Calculated properties

Crystal & Space group & System & Theory & Remark & Isotropic hf interaction constant a of ⁶⁹Ga [MHz] & Anisotropic part (A∥ − a$_{iso}$)/2 of the ⁶⁹Ga hyperfine interaction [MHz] \\
\hline
beta-gallia & C2/m, #12 & Fe substitutional on Ga complexed with a Hf substitutional on Ga, charge +1, spin 5/2, on the Ga site with 6 O at a mean 2.00 Å and the Ga site with 6 O at a mean 2.00 Å, about C1 symmetry, nucleus: Ga with 4 O at 1.83 to 1.86 Å, 3.29 Å from the atom with the most spin & r2SCAN on HSE06 geometries & the isotropic part lacks core polarization; in a test radical the isotropic part was over 25% off the all-electron value & 6.77 & 0.88 \\
hexagonal gallium(III) nitride & - & Sc substitutional on Ga complexed with a N interstitial, charge +2, spin 1/2, about Cs symmetry, nucleus: Ga with 3 N at 1.87 Å, 2.56 Å from the atom with the most spin & hybrid DFT (HSE06) & the isotropic part lacks core polarization & 4.98 & 0.32 \\
cubic gallium(III) arsenide & - & N substitutional on As complexed with a Si substitutional on Ga, charge 0, spin 1/2, about Cs symmetry, nucleus: Ga with 1 N at 2.16 Å and 3 As at 2.50 to 2.51 Å, 3.34 Å from the atom with the most spin, mean of 2 alike & r2SCAN on HSE06 geometries & this charge is never the stable one; probably depends on the cell's size; the isotropic part lacks core polarization; in a test radical the isotropic part was over 25% off the all-electron value & 579 & 6.50 \\